Compound, Theory, Remark, BDE at 298 K [kJ/mol]
the gas-phase reaction CuI → Cu + I, CCSD(T)//PBE0-D3(BJ), the program warned about an electronic state, 273.4